{"compound": "polar orthorhombic (Pca21) Hf0.5Zr0.5O2 with Ti on 6.25% of the cation sites", "system": "(001) film at +2% biaxial strain, one quasi-random Hf15Zr15Ti2O64 cell", "method": "r2SCAN+rVV10", "⟨Z*⟩ of Ti [e]": 5.26, "⟨Z*⟩ of Hf [e]": 5.28, "⟨Z*⟩ of Zr [e]": 5.34, "⟨Z*⟩ of O [e]": -2.65}
{"compound": "P21/c HfO2 with 6.25% of the cations replaced by Ti", "system": "clamped to the polar phase's (111) plane at +1% biaxial strain, in its own lowest orientation, one quasi-random Hf30Ti2O64 cell", "method": "r2SCAN+rVV10", "remark": "the monoclinic phase is strongly distorted", "⟨Z*⟩ of Ti [e]": 5.22, "⟨Z*⟩ of Hf [e]": 5.25, "⟨Z*⟩ of O [e]": -2.63}